Computed values

* OsV2Ta [Fm-3m]: isotropic Eliashberg theory in PBEsol superconducting transition temperature from isotropic Eliashberg theory 0.0 K
* RhLi7 [Fm-3m]: isotropic Eliashberg theory in PBEsol superconducting transition temperature from isotropic Eliashberg theory 0.2 K
* Ru2SrSi2 [I4/mmm]: isotropic Eliashberg theory in PBEsol superconducting transition temperature from isotropic Eliashberg theory 0.0 K
* Zr2BaP3 [P-3m1]: isotropic Eliashberg theory in PBEsol superconducting transition temperature from isotropic Eliashberg theory 0.2 K
* HgPt2Mg3 [P4/mmm]: isotropic Eliashberg theory in PBEsol superconducting transition temperature from isotropic Eliashberg theory 0.0 K
* CaIn5Sn2 [I4/mmm]: isotropic Eliashberg theory in PBEsol superconducting transition temperature from isotropic Eliashberg theory 4.5 K
* Cu4PdY [F-43m]: isotropic Eliashberg theory in PBEsol superconducting transition temperature from isotropic Eliashberg theory 0.0 K
* NbH [Cccm]: isotropic Eliashberg theory in PBEsol superconducting transition temperature from isotropic Eliashberg theory 0.0 K
* TaInS2 [P-6m2]: isotropic Eliashberg theory in PBEsol superconducting transition temperature from isotropic Eliashberg theory 0.4 K
* Sn2Th [Cmcm]: isotropic Eliashberg theory in PBEsol superconducting transition temperature from isotropic Eliashberg theory 0.0 K
* AlPtZr [P-62m]: isotropic Eliashberg theory in PBEsol superconducting transition temperature from isotropic Eliashberg theory 2.4 K
* Ra3Sr [Pm-3m]: isotropic Eliashberg theory in PBEsol superconducting transition temperature from isotropic Eliashberg theory 0.0 K
* Be2IrLi [Fm-3m]: isotropic Eliashberg theory in PBEsol superconducting transition temperature from isotropic Eliashberg theory 0.9 K
* MoSi2-type Ti2Pd [I4/mmm]: isotropic Eliashberg theory in PBEsol superconducting transition temperature from isotropic Eliashberg theory 0.0 K
* Pd6SiAs2 [P-62m]: isotropic Eliashberg theory in PBEsol superconducting transition temperature from isotropic Eliashberg theory 0.5 K
* PbHfLu [P4/nmm]: isotropic Eliashberg theory in PBEsol superconducting transition temperature from isotropic Eliashberg theory 0.0 K